DFT results

transition state in the aqueous cleavage of the Si-Si bond of Si(SiH3)2(OH)-SiH3 (a cluster model of silicon) by water, 1 further explicit water, in pure water, direct path with no adduct; at this point: Si-O forms, Si-Si breaks and H transfer; ωB97M-V/SMD//B3LYP-D4; Wiberg bond index (WBI) for the Si-Si bond to the departing group: 0.20; IAO net charge q(Si) of the central atom: 0.98 e; intrinsic atomic orbital (IAO) charge of the departing silicon: -0.20 e; forming-bond Si–O Wiberg index: 0.56
intermediate in the aqueous cleavage of the Si-Si bond of Si(OH)3-SiH3 (a cluster model of silicon) by HF with HCl, 3 further explicit waters, etchant at 1 mol/L, its parts already together, associative path; at this point: adduct; ωB97M-V/SMD//B3LYP-D4; Wiberg bond index (WBI) for the Si-Si bond to the departing group: 0.88; IAO net charge q(Si) of the central atom: 1.56 e; intrinsic atomic orbital (IAO) charge of the departing silicon: 0.28 e; WBI of the newly formed Si–F bond: 0.45
first transition state in the aqueous cleavage of the Si-Si bond of Si(OSiH3)(SiH3)(OH)-SiH3 (a cluster model of silicon with oxygen) by HF2⁻, 3 further explicit waters, etchant at 1 mol/L, associative path; at this point: Si-F forms and 2 H transfers; ωB97M-V/SMD//B3LYP-D4; Wiberg bond index (WBI) for the Si-Si bond to the departing group: 0.93; IAO net charge q(Si) of the central atom: 1.08 e; intrinsic atomic orbital (IAO) charge of the departing silicon: 0.34 e; forming-bond Si–F Wiberg index: 0.22
first transition state in the aqueous cleavage of the Si-Si bond of SiH3-SiH3 (a cluster model of silicon) by HF, 3 further explicit waters, etchant at 1 mol/L, associative path; at this point: Si-F forms and 2 H transfers; ωB97M-V/SMD//B3LYP-D4; Wiberg bond index (WBI) for the Si-Si bond to the departing group: 0.99; IAO net charge q(Si) of the central atom: 0.51 e; intrinsic atomic orbital (IAO) charge of the departing silicon: 0.37 e; forming-bond Si–F Wiberg index: 0.24
the intermediate in the aqueous oxidation of the Si-Si bond of SiH2(OH)-Si(SiH3)2GeH3 (a cluster model of SiGe) by HO2⁻, 3 further explicit waters, etchant at 1 mol/L, multistep oxidation; at this point: adduct; ωB97M-V/SMD//B3LYP-D4; Wiberg bond index (WBI) for the Si-Si bond to the departing group: 0.83; IAO net charge q(Si) of the central atom: 0.95 e; intrinsic atomic orbital (IAO) charge of the departing silicon: -0.20 e
second transition state in the aqueous cleavage of the Si-Si bond of SiHF2-SiH3 (a cluster model of silicon) by HF2⁻, 3 further explicit waters, etchant at 1 mol/L, associative path; at this point: Si-F forms and H transfer; ωB97M-V/SMD//B3LYP-D4; Wiberg bond index (WBI) for the Si-Si bond to the departing group: 0.86; IAO net charge q(Si) of the central atom: 1.39 e; intrinsic atomic orbital (IAO) charge of the departing silicon: 0.25 e; forming-bond Si–F Wiberg index: 0.19
transition state in the aqueous oxidation of the Si-Si bond of SiH(GeH3)2-SiH3 (a cluster model of SiGe) by peracetic acid, 3 further explicit waters, etchant at 1 mol/L, one-step oxidation; at this point: 2 Si-O bonds form, Si-Si breaks, O-O breaks and 2 H transfers; ωB97M-V/SMD//B3LYP-D4; Wiberg bond index (WBI) for the Si-Si bond to the departing group: 0.76; IAO net charge q(Si) of the central atom: 0.07 e; intrinsic atomic orbital (IAO) charge of the departing silicon: 0.64 e; forming-bond Si–O Wiberg index: 0.14
second transition state in the aqueous cleavage of the Si-Si bond of SiH(OH)-Si on an edge of a ten-atom cage cut from silicon and capped with H, as on a (100) face (a cluster model of silicon) by HF, 3 further explicit waters, etchant at 1 mol/L, associative path; at this point: Si-Si breaks; ωB97M-V/SMD//B3LYP-D4; Wiberg bond index (WBI) for the Si-Si bond to the departing group: 0.10; IAO net charge q(Si) of the central atom: 1.28 e; intrinsic atomic orbital (IAO) charge of the departing silicon: -0.42 e